DFT-r2SCAN predicts that ordered W₀.₈₇₅Mo₀.₁₂₅ (211) (space group Im3̄m, #229) (terminated by W₃Mo over 4 W) has an electron work function of 4.24 eV.

DFT-r2SCAN gives the (10-12) surface of ScHfAu2Ga2 (space group P-6m2) (ending in Au over Au and ScHf) an electron work function of 4.16 eV.

DFT-r2SCAN predicts that Hf₂Co₂Ir₂GaAl (101) (space group P4̄m2, #115) (terminated by half a layer of Co over 2 Hf) has an electron work function of 3.54 eV.

DFT-r2SCAN predicts that the (001) surface of Ca2Co6P5 (space group I4/mmm) (ending in half a plane of Ca over P, 2 Co and P) has an electron work function of 1.99 eV.

DFT-r2SCAN gives the (10-11) surface of Ba2LaFe3O9 (space group P-3m1) (ending in half a plane of FeO2 over BaO) an electron work function of 4.04 eV.

DFT-r2SCAN predicts that the (0001) surface of Ta6C3N (space group R3) (ending in half a plane of C over 3 Ta, C and C) has an electron work function of 5.00 eV.

DFT-r2SCAN gives A15 Nb₃Ga (110) (space group Pm3̄n, #223) (terminated by half a layer of Nb over Nb and Nb) an electron work function of 3.83 eV.

DFT-r2SCAN gives ordered Sn₀.₅Ge₀.₅ (101̄1) (space group P6₃mc, #186) (terminated by half a layer of Sn over Ge) an electron work function of 4.26 eV.

DFT-r2SCAN gives LaNi₂Si₂ (001) (space group I4/mmm, #139) (terminated by La over Si) an electron work function of 2.37 eV.

DFT-r2SCAN predicts that Mn₃Al₅ (101) (space group I4/mmm, #139) (terminated by half a layer of Al over Al and Mn) has an electron work function of 4.39 eV.

DFT-r2SCAN predicts that Zr₈Pd₃Zn (100) (space group P4/mmm, #123) (terminated by Zr₄Pd₂ over Zr₄PdZn) has an electron work function of 3.55 eV.

DFT-r2SCAN predicts that Heusler ScAg₂In (111) (terminated by Sc over Ag) has an electron work function of 3.04 eV.